First-principles data

HSE06 hybrid DFT predicts that a (11-20)-oriented surface of Hf4InC2Sb (No. 187) (film 5.0 angstroms in thickness) has an electronic density of states near the Fermi level (within about 0.2 eV) of 0.288 states/eV per atom.